| Crystal | Symmetry | Theory | K_0 [GPa] |
|---|---|---|---|
| ordered ZnS0.8Te0.2 | R3m, no. 160 | Stillinger-Weber (force field) | 106 |
| GaAu2AgBa | I-4m2, no. 119 | PBEsol | 71 |
| SrMoSe4 | I41/a | PET-MAD-S 1.6+D3(BJ) (machine-learned potential) | 36 |
| Ba3GeO5 | P-43m, no. 215 | MACE-MPA-0 (machine-learned potential) | 68 |
| In2Ir | C2/m, no. 12 | MACE-MPA-0 (machine-learned potential) | 91 |
| TiVSi | P4/nmm, no. 129 | PET-OMat-S (machine-learned potential) | 149 |
| LiSi2Sb3 | Imm2, no. 44 | HSE06 | 42 |
| SnTi2Mg | P4/mmm, no. 123 | PBEsol | 98 |
| AlGeTe3 | P-31m | rVV10 | 29 |
| PdRb2F3Br | Amm2, no. 38 | PBEsol | 18 |
| BeMgSi2As4 | I-4, no. 82 | LDA | 75 |
| ordered MgSi0.5Ge0.5As2 | I-4, no. 82 | PBEsol | 59 |
| In3BP4 | Amm2 | PET-MAD-S 1.6 (machine-learned potential) | 76 |
| PtH2Br2 | Cmmm | r2SCAN+D3(BJ) | 24 |
| In2MgGeN4 | Pm, no. 6 | SevenNet-0 (machine-learned potential) | 124 |
| PdNbS2 | P-6m2, no. 187 | PET-OMat-S (machine-learned potential) | 96 |
| VMgO3 | Cmcm, no. 63 | PET-OMat-S+D3(BJ) (machine-learned potential) | 113 |
| CuPtWTi | Pmmm, no. 47 | PBEsol | 229 |
| In2ZnLaMg | I-4m2, no. 119 | PBEsol | 59 |
| Cd2InAl3O8 | R-3m | PET-OMat-S (machine-learned potential) | 152 |
| KRbSe | P42/mmc, no. 131 | PET-OMAD-S+D3(BJ) (machine-learned potential) | 20 |
| CuC2N2Te2 | P-1, no. 2 | HSE06+D3(BJ) | 25 |
| MoNb2Ti | F-43m, no. 216 | PBEsol | 185 |
| WAg2Te4 | I-42m, no. 121 | rVV10 | 24 |